compound; space group; system; functional; result
TiTaNbMo6; Fmm2, No. 42; (110) surface, film 8.6 angstroms in thickness; HSE06; density of states within about 0.2 eV of the Fermi energy 0.566 states/eV per atom
AsPN2F4; Cm, No. 8; -; AFQMC; E_coh 3.923 eV/atom